HSE06 (partly with r2SCAN force constants) + T-matrix and Boltzmann transport predicts that Si on Ga's site in zinc-blende GaAs in F-43m (charge +1, no free-carrier scattering, 1e20 defects/cm³) (remark: the same calculation in r2SCAN missed its lab check on dopants that give free carriers; the defect's scattering is probably a little low) has a mean phonon-defect scattering rate from the force-constant change alone (0.5 THz) of 0.0016 ns⁻¹, a mean phonon-defect scattering rate from the force-constant change alone (1 THz) of 0.029 ns⁻¹, a mean phonon-defect scattering rate from the force-constant change alone (1.5 THz) of 0.29 ns⁻¹, a mean phonon-defect scattering rate from the force-constant change alone (2 THz) of 3.5 ns⁻¹, a mean phonon-defect scattering rate from the force-constant change alone (3 THz) of 17 ns⁻¹ and a mean phonon-defect scattering rate from the force-constant change alone (4 THz) of 1.1 ns⁻¹.

r2SCAN + T-matrix and Boltzmann transport gives Gd_C in 3C-SiC (1E20 defects/cm3 of charge +3, Gd relaxes away from the ideal site, phonon scattering by carriers not included) (remark: this method missed its lab check on dopants that give free carriers; the defect's scattering is probably a little low) a mean phonon-defect scattering rate from the force-constant change alone (2 THz) of 0.54 ns⁻¹, a mean phonon-defect scattering rate from the force-constant change alone (3 THz) of 5.2 ns⁻¹, a mean phonon-defect scattering rate from the force-constant change alone (4 THz) of 170 ns⁻¹, a mean phonon-defect scattering rate from the force-constant change alone (6 THz) of 99 ns⁻¹, a mean phonon-defect scattering rate from the force-constant change alone (8 THz) of 230 ns⁻¹ and a mean phonon-defect scattering rate from the force-constant change alone (12 THz) of 190 ns⁻¹.

r2SCAN + T-matrix and Boltzmann transport predicts that Ir on C's site in C in Fd-3m (charge +1, no free-carrier scattering, 1e20 defects/cm³) (remark: this method missed its lab check on dopants that give free carriers) has a mean phonon-defect scattering rate from the force-constant change alone (4 THz) of 0.11 ns⁻¹, a mean phonon-defect scattering rate from the force-constant change alone (6 THz) of 0.58 ns⁻¹, a mean phonon-defect scattering rate from the force-constant change alone (8 THz) of 2.0 ns⁻¹, a mean phonon-defect scattering rate from the force-constant change alone (12 THz) of 18 ns⁻¹, a mean phonon-defect scattering rate from the force-constant change alone (16 THz) of 170 ns⁻¹ and a mean phonon-defect scattering rate from the force-constant change alone (24 THz) of 93 ns⁻¹.

HSE06 (partly with r2SCAN force constants) + T-matrix and Boltzmann transport gives N_O in c-In2O3 (1 × 10²⁰ cm⁻³ neutral defects, each with 1 unpaired spin) (remark: the same calculation in r2SCAN missed its lab check; leaves out scattering by the defect's spin or reorientation) a mean phonon-defect scattering rate from the force-constant change alone (0.5 THz) of 0.013 ns⁻¹, a mean phonon-defect scattering rate from the force-constant change alone (1 THz) of 0.20 ns⁻¹, a mean phonon-defect scattering rate from the force-constant change alone (1.5 THz) of 1.1 ns⁻¹, a mean phonon-defect scattering rate from the force-constant change alone (2 THz) of 3.9 ns⁻¹, a mean phonon-defect scattering rate from the force-constant change alone (3 THz) of 18 ns⁻¹ and a mean phonon-defect scattering rate from the force-constant change alone (4 THz) of 18 ns⁻¹.

PBEsol (partly with r2SCAN force constants) + T-matrix and Boltzmann transport predicts that interstitial As in alpha-Al2O3 in R-3c (charge +3, no free-carrier scattering, 1e20 defects/cm³) (remark: the same calculation in r2SCAN missed its lab check on dopants that give free carriers; the defect's scattering is probably a little low) has a mean phonon-defect scattering rate from the force-constant change alone (2 THz) of 1.5 ns⁻¹, a mean phonon-defect scattering rate from the force-constant change alone (3 THz) of 7.7 ns⁻¹, a mean phonon-defect scattering rate from the force-constant change alone (4 THz) of 31 ns⁻¹, a mean phonon-defect scattering rate from the force-constant change alone (6 THz) of 310 ns⁻¹, a mean phonon-defect scattering rate from the force-constant change alone (8 THz) of 310 ns⁻¹ and a mean phonon-defect scattering rate from the force-constant change alone (12 THz) of 280 ns⁻¹.

PBEsol (partly with r2SCAN force constants) + T-matrix and Boltzmann transport predicts that Sc_Ga in ZnInGaO4 in R3m (ordered structure, neutral charge state, defect concentration 1×10²⁰ cm⁻³) (remark: the same calculation in r2SCAN missed its lab check; the real, disordered material conducts heat much less well) has a mean phonon-defect scattering rate from the force-constant change alone (0.5 THz) of 0.0013 ns⁻¹, a mean phonon-defect scattering rate from the force-constant change alone (1 THz) of 0.022 ns⁻¹, a mean phonon-defect scattering rate from the force-constant change alone (1.5 THz) of 0.12 ns⁻¹, a mean phonon-defect scattering rate from the force-constant change alone (2 THz) of 0.58 ns⁻¹, a mean phonon-defect scattering rate from the force-constant change alone (3 THz) of 7.8 ns⁻¹ and a mean phonon-defect scattering rate from the force-constant change alone (4 THz) of 19 ns⁻¹.

HSE06 (partly with r2SCAN force constants) + T-matrix and Boltzmann transport gives N_i in diamond cubic Si in Fd-3m (1 × 10²⁰ cm⁻³ neutral defects, each with 1 unpaired spin) (remark: the same calculation in r2SCAN missed its lab check; leaves out scattering by the defect's spin or reorientation; from a small supercell, whose images affect the defect strongly) a mean phonon-defect scattering rate from the force-constant change alone (1 THz) of 0.047 ns⁻¹, a mean phonon-defect scattering rate from the force-constant change alone (1.5 THz) of 0.26 ns⁻¹, a mean phonon-defect scattering rate from the force-constant change alone (2 THz) of 1.0 ns⁻¹, a mean phonon-defect scattering rate from the force-constant change alone (3 THz) of 35 ns⁻¹, a mean phonon-defect scattering rate from the force-constant change alone (4 THz) of 95 ns⁻¹ and a mean phonon-defect scattering rate from the force-constant change alone (6 THz) of 96 ns⁻¹.

r2SCAN + T-matrix and Boltzmann transport predicts that H_N in w-AlN (uncharged, H shifted off its lattice site, akin to an interstitial next to a vacancy, 1E20 defects per cm³) (remark: this method missed its lab check) has a mean phonon-defect scattering rate from the force-constant change alone (2 THz) of 1.8 ns⁻¹, a mean phonon-defect scattering rate from the force-constant change alone (3 THz) of 15 ns⁻¹, a mean phonon-defect scattering rate from the force-constant change alone (4 THz) of 110 ns⁻¹, a mean phonon-defect scattering rate from the force-constant change alone (6 THz) of 150 ns⁻¹, a mean phonon-defect scattering rate from the force-constant change alone (8 THz) of 100 ns⁻¹ and a mean phonon-defect scattering rate from the force-constant change alone (12 THz) of 110 ns⁻¹.

PBEsol (partly with r2SCAN force constants) + T-matrix and Boltzmann transport predicts that Na_Zn in wurtzite ZnO in P63mc (1E20 defects/cc, defect charge -1, free-carrier scattering off) (remark: the same calculation in r2SCAN missed its lab check on dopants that give free carriers; the defect's scattering is probably a little low; the longest shear waves are probably too slow) has a mean phonon-defect scattering rate from the force-constant change alone (0.5 THz) of 0.032 ns⁻¹ and a mean phonon-defect scattering rate from the force-constant change alone (1 THz) of 0.41 ns⁻¹.